Simulation summary

Within HSE06 on r²SCAN geometries, a lattice As atom given an initial recoil energy in InGaAs$_{2}$ (CuAu-ordered zinc blende structure, bonded to 2 Ga and 2 In, 144-atom cell at 0 K, kicked about 3° off [1-1-1], 66° from pointing at a bonded neighbour, on a line that passes 2.3 Å from the As atom 3.7 Å ahead, one trajectory after a recoil of 10.9 eV) (remark: not checked against measurements) is found to have a potential energy over the perfect crystal's (at the trajectory's highest frame) of 9.62 eV.

Within r²SCAN molecular dynamics, a recoiling Te atom in Sb2Te3 (tetradymite structure, bonded to 6 Sb, 140-atom cell at 0 K, at r2SCAN+rVV10's lattice, kicked about 3° off the line of one of its bonds, towards that neighbour, 3° from pointing at a bonded neighbour, 132° from the c axis, on a line that passes 0.2 Å from the Sb atom 3.2 Å ahead, one trajectory after a recoil of 9.09 eV) is found to have a potential energy over the perfect crystal's (at 8.04 fs) of 0.19 eV, a potential energy over the perfect crystal's (at 11.11 fs) of 0.39 eV, a potential energy over the perfect crystal's (at 17.37 fs) of 1.14 eV, a potential energy over the perfect crystal's (at 24.02 fs) of 2.60 eV, a potential energy over the perfect crystal's (at 36.49 fs) of 5.70 eV and a potential energy over the perfect crystal's (at 51.8 fs) of 3.94 eV.

Within r²SCAN molecular dynamics, a lattice N atom given an initial recoil energy in Si$_{3}$N$_{4}$ (β-Si3N4 structure, on a threefold axis, bonded to 3 Si, 182-atom cell at 0 K, kicked about 3° off the line of one of its bonds, towards that neighbour, 3° from pointing at a bonded neighbour, 87° from the c axis, on a line that passes 0.1 Å from the Si atom 1.7 Å ahead, one trajectory after a recoil of 51.4 eV) is found to have a potential energy over the perfect crystal's (at 293.02 fs) of 21.86 eV and a potential energy over the perfect crystal's (at 439.25 fs) of 17.11 eV.

A lattice Ga atom given an initial recoil energy in GaP (F$\bar{4}$3m, No. 216) (bonded to 4 P, 144-atom cell at 0 K, kicked about 3° off [-1-1-1], 68° from pointing at a bonded neighbour, on a line that passes 2.1 Å from the P atom 4.0 Å ahead, one trajectory after a recoil of 9.95 eV) was studied in r²SCAN molecular dynamics, where its potential energy over the perfect crystal's (at 650.97 fs) equals 7.37 eV.

A lattice S atom given an initial recoil energy in WS$_{2}$ (2H polytype, bonded to 3 W, 168-atom cell at 0 K, at r2SCAN+rVV10's lattice, kicked about 3° off [11-20], 47° from pointing at a bonded neighbour, on a line that passes 0.2 Å from the S atom 3.2 Å ahead, one trajectory after a recoil of 24.8 eV) was studied in r²SCAN molecular dynamics, where its potential energy over the perfect crystal's (at 3.71 fs) equals 1.35 eV, its potential energy over the perfect crystal's (at 5.62 fs) equals 3.02 eV, its potential energy over the perfect crystal's (at 8.64 fs) equals 6.21 eV, its potential energy over the perfect crystal's (at 11.93 fs) equals 8.89 eV, its potential energy over the perfect crystal's (at 18.27 fs) equals 12.70 eV and its potential energy over the perfect crystal's (at 26.46 fs) equals 9.26 eV.

A lattice Si atom given an initial recoil energy in Si$_{2}$N$_{2}$O (sinoite structure, axes c < b < a, bonded to 3 N and 1 O, 200-atom cell at 0 K, kicked about 3° off [100], 59° from pointing at a bonded neighbour, on a line that passes 1.5 Å from the N atom 0.9 Å ahead, one trajectory after a recoil of 51.4 eV) was studied in PBEsol on r²SCAN geometries (remark: not checked against measurements), where its potential energy over the perfect crystal's (at the trajectory's highest frame) equals 36.03 eV.

Within HSE06 on r²SCAN geometries, a lattice C atom given an initial recoil energy in SiC (P6$_{3}$mc, No. 186) (4H polytype, on one of the polytype's inequivalent sites, bonded to 4 Si, 192-atom cell at 0 K, kicked about 3° off [10-10], 59° from pointing at a bonded neighbour, on a line that passes 0.7 Å from the Si atom 3.5 Å ahead, one trajectory after a recoil of 32.6 eV) (remark: not checked against measurements) is found to have a potential energy over the perfect crystal's (at the trajectory's highest frame) of 26.85 eV.

A lattice Al atom given an initial recoil energy in AlF$_{3}$ (α-AlF3 structure, bonded to 6 F, 176-atom cell at 0 K, kicked about 3° off [10-10], 40° from pointing at a bonded neighbour, on a line that passes 1.1 Å from the F atom 1.4 Å ahead, one trajectory after a recoil of 81 eV) was studied in r2SCAN meta-GGA (remark: not checked against measurements), where its potential energy over the perfect crystal's (at the trajectory's highest frame) equals 50.32 eV.

A lattice O atom given an initial recoil energy in HfO$_{2}$ (monoclinic baddeleyite structure, axes a < b < c, β = 99°, bonded to 4 Hf, 192-atom cell at 0 K, kicked about 3° off the line of one of its bonds, away from that neighbour, 43° from pointing at a bonded neighbour, 129° from the c axis, on a line that passes 0.9 Å from the O atom 3.7 Å ahead, one trajectory after a recoil of 35.7 eV) was studied in r2SCAN meta-GGA (remark: not checked against measurements), where its potential energy over the perfect crystal's (at the trajectory's highest frame) equals 26.00 eV.